Computed values

Formula; Space group; Case; Method; Remark; Result
ThGa2; I41/amd; electrons; HSE06 with spin–orbit coupling; -; "absolute Seebeck coefficient S(T = 600 K) at doping level N = 1e+18 cm⁻³ -5 μV K⁻¹; absolute Seebeck coefficient S(T = 600 K) at doping level N = 1e+19 cm⁻³ -15 μV K⁻¹; absolute Seebeck coefficient S(T = 600 K) at doping level N = 1e+20 cm⁻³ -97 μV K⁻¹; absolute Seebeck coefficient S(T = 600 K) at doping level N = 1e+21 cm⁻³ -102 μV K⁻¹"
InSbO4; P21/c; hole carriers; HSE06 with spin–orbit coupling; -; "absolute Seebeck coefficient S(T = 600 K) at doping level N = 1e+18 cm⁻³ 685 μV K⁻¹; absolute Seebeck coefficient S(T = 600 K) at doping level N = 1e+19 cm⁻³ 487 μV K⁻¹; absolute Seebeck coefficient S(T = 600 K) at doping level N = 1e+20 cm⁻³ 294 μV K⁻¹; absolute Seebeck coefficient S(T = 600 K) at doping level N = 1e+21 cm⁻³ 138 μV K⁻¹"
K2Au2P2Se6; C2/m; electrons; r2SCAN with spin–orbit coupling; -; "absolute Seebeck coefficient S(T = 600 K) at doping level N = 1e+18 cm⁻³ -539 μV K⁻¹; absolute Seebeck coefficient S(T = 600 K) at doping level N = 1e+19 cm⁻³ -343 μV K⁻¹; absolute Seebeck coefficient S(T = 600 K) at doping level N = 1e+20 cm⁻³ -168 μV K⁻¹; absolute Seebeck coefficient S(T = 600 K) at doping level N = 1e+21 cm⁻³ -53 μV K⁻¹"
Ca2In2O5; Ima2; electrons as charge carriers; r2SCAN with spin–orbit coupling; -; "absolute Seebeck coefficient S(T = 600 K) at doping level N = 1e+18 cm⁻³ -453 μV K⁻¹; absolute Seebeck coefficient S(T = 600 K) at doping level N = 1e+19 cm⁻³ -259 μV K⁻¹; absolute Seebeck coefficient S(T = 600 K) at doping level N = 1e+20 cm⁻³ -98 μV K⁻¹"
BaSn(PO4)2; C2/m; electrons; r2SCAN with spin–orbit coupling; -; "absolute Seebeck coefficient S(T = 600 K) at doping level N = 1e+18 cm⁻³ -534 μV K⁻¹; absolute Seebeck coefficient S(T = 600 K) at doping level N = 1e+19 cm⁻³ -337 μV K⁻¹; absolute Seebeck coefficient S(T = 600 K) at doping level N = 1e+20 cm⁻³ -157 μV K⁻¹; absolute Seebeck coefficient S(T = 600 K) at doping level N = 1e+21 cm⁻³ -55 μV K⁻¹"
elpasolite Cs2NaScF6; -; hole carriers; r2SCAN with spin–orbit coupling; The holes are so heavy that they may hop rather than move in bands, which the calculation assumes; "absolute Seebeck coefficient S(T = 600 K) at doping level N = 1e+18 cm⁻³ 912 μV K⁻¹; absolute Seebeck coefficient S(T = 600 K) at doping level N = 1e+19 cm⁻³ 714 μV K⁻¹; absolute Seebeck coefficient S(T = 600 K) at doping level N = 1e+20 cm⁻³ 516 μV K⁻¹; absolute Seebeck coefficient S(T = 600 K) at doping level N = 1e+21 cm⁻³ 319 μV K⁻¹"
ThGeTe; I4/mmm; electrons as charge carriers; HSE06 with spin–orbit coupling; -; "absolute Seebeck coefficient S(T = 600 K) at doping level N = 1e+18 cm⁻³ -10 μV K⁻¹; absolute Seebeck coefficient S(T = 600 K) at doping level N = 1e+19 cm⁻³ -12 μV K⁻¹; absolute Seebeck coefficient S(T = 600 K) at doping level N = 1e+20 cm⁻³ -26 μV K⁻¹; absolute Seebeck coefficient S(T = 600 K) at doping level N = 1e+21 cm⁻³ -53 μV K⁻¹"
SbF5; C2/c; hole carriers; r2SCAN with spin–orbit coupling; The holes are so heavy that they may hop rather than move in bands, which the calculation assumes; "absolute Seebeck coefficient S(T = 600 K) at doping level N = 1e+18 cm⁻³ 863 μV K⁻¹; absolute Seebeck coefficient S(T = 600 K) at doping level N = 1e+19 cm⁻³ 665 μV K⁻¹; absolute Seebeck coefficient S(T = 600 K) at doping level N = 1e+20 cm⁻³ 466 μV K⁻¹; absolute Seebeck coefficient S(T = 600 K) at doping level N = 1e+21 cm⁻³ 266 μV K⁻¹"
Ag5(PO4)Te; P4/nmm; electrons; r2SCAN with spin–orbit coupling; The undoped crystal's own electrons and holes change the coefficient by 10 μV/K or more up to 10¹⁸ per cm³ at 900 K, and the second set's often at heavier doping and lower temperature too. Those values hang on the gap, and on giving electrons and holes the same relaxation time. r2SCAN usually makes a gap too narrow. HSE06 gives these bands a gap of 1.37 eV; "absolute Seebeck coefficient S(T = 600 K) at doping level N = 1e+18 cm⁻³ -431 μV K⁻¹; absolute Seebeck coefficient S(T = 600 K) at doping level N = 1e+19 cm⁻³ -242 μV K⁻¹; absolute Seebeck coefficient S(T = 600 K) at doping level N = 1e+20 cm⁻³ -93 μV K⁻¹"
PbSe2; I4/mcm; electrons as charge carriers; r2SCAN with spin–orbit coupling; The undoped crystal's own electrons and holes change the coefficient by 10 μV/K or more up to 10¹⁹ per cm³ at 300 K, up to 10²⁰ at 600 K and up to 10²⁰ at 900 K, and the second set's often at heavier doping and lower temperature too. Those values hang on the overlap, and on giving electrons and holes the same relaxation time. r2SCAN can close a real gap. HSE06 gives these bands no gap; "absolute Seebeck coefficient S(T = 600 K) at doping level N = 1e+18 cm⁻³ -25 μV K⁻¹; absolute Seebeck coefficient S(T = 600 K) at doping level N = 1e+19 cm⁻³ -33 μV K⁻¹; absolute Seebeck coefficient S(T = 600 K) at doping level N = 1e+20 cm⁻³ -68 μV K⁻¹; absolute Seebeck coefficient S(T = 600 K) at doping level N = 1e+21 cm⁻³ -34 μV K⁻¹"
V2O5; P21/c; hole carriers; HSE06 with spin–orbit coupling; The holes are so heavy that they may hop rather than move in bands, which the calculation assumes; "absolute Seebeck coefficient S(T = 600 K) at doping level N = 1e+18 cm⁻³ 840 μV K⁻¹; absolute Seebeck coefficient S(T = 600 K) at doping level N = 1e+19 cm⁻³ 642 μV K⁻¹; absolute Seebeck coefficient S(T = 600 K) at doping level N = 1e+20 cm⁻³ 444 μV K⁻¹; absolute Seebeck coefficient S(T = 600 K) at doping level N = 1e+21 cm⁻³ 246 μV K⁻¹"
Ge2OF4; Cc; hole carriers; HSE06 with spin–orbit coupling; The holes are so heavy that they may hop rather than move in bands, which the calculation assumes; "absolute Seebeck coefficient S(T = 600 K) at doping level N = 1e+18 cm⁻³ 767 μV K⁻¹; absolute Seebeck coefficient S(T = 600 K) at doping level N = 1e+19 cm⁻³ 569 μV K⁻¹; absolute Seebeck coefficient S(T = 600 K) at doping level N = 1e+20 cm⁻³ 371 μV K⁻¹; absolute Seebeck coefficient S(T = 600 K) at doping level N = 1e+21 cm⁻³ 180 μV K⁻¹"
RbPbPS4; P212121; hole carriers; r2SCAN with spin–orbit coupling; -; "absolute Seebeck coefficient S(T = 600 K) at doping level N = 1e+18 cm⁻³ 784 μV K⁻¹; absolute Seebeck coefficient S(T = 600 K) at doping level N = 1e+19 cm⁻³ 586 μV K⁻¹; absolute Seebeck coefficient S(T = 600 K) at doping level N = 1e+20 cm⁻³ 388 μV K⁻¹; absolute Seebeck coefficient S(T = 600 K) at doping level N = 1e+21 cm⁻³ 192 μV K⁻¹"
Ba2SrWO6; C2/m; electrons; HSE06 with spin–orbit coupling; -; "absolute Seebeck coefficient S(T = 600 K) at doping level N = 1e+18 cm⁻³ -654 μV K⁻¹; absolute Seebeck coefficient S(T = 600 K) at doping level N = 1e+19 cm⁻³ -457 μV K⁻¹; absolute Seebeck coefficient S(T = 600 K) at doping level N = 1e+20 cm⁻³ -269 μV K⁻¹; absolute Seebeck coefficient S(T = 600 K) at doping level N = 1e+21 cm⁻³ -113 μV K⁻¹"
Hg2Ge2AsP3; C2; electrons as charge carriers; r2SCAN with spin–orbit coupling; The undoped crystal's own electrons and holes change the coefficient by 10 μV/K or more up to 10¹⁸ per cm³ at 600 K and up to 10¹⁸ at 900 K, and the second set's often at heavier doping and lower temperature too. Those values hang on the gap, and on giving electrons and holes the same relaxation time. r2SCAN usually makes a gap too narrow. HSE06 gives these bands a gap of 0.49 eV; "absolute Seebeck coefficient S(T = 600 K) at doping level N = 1e+18 cm⁻³ -109 μV K⁻¹; absolute Seebeck coefficient S(T = 600 K) at doping level N = 1e+19 cm⁻³ -69 μV K⁻¹"
Y4Hf3O12; P-1; hole carriers; r2SCAN with spin–orbit coupling; The holes are so heavy that they may hop rather than move in bands, which the calculation assumes; "absolute Seebeck coefficient S(T = 600 K) at doping level N = 1e+18 cm⁻³ 822 μV K⁻¹; absolute Seebeck coefficient S(T = 600 K) at doping level N = 1e+19 cm⁻³ 624 μV K⁻¹; absolute Seebeck coefficient S(T = 600 K) at doping level N = 1e+20 cm⁻³ 425 μV K⁻¹; absolute Seebeck coefficient S(T = 600 K) at doping level N = 1e+21 cm⁻³ 229 μV K⁻¹"